{"compound": "CdCoPO5", "space_group": "C2", "method": "PBE+U", "magnetic moment [μB per atom]": 0.17}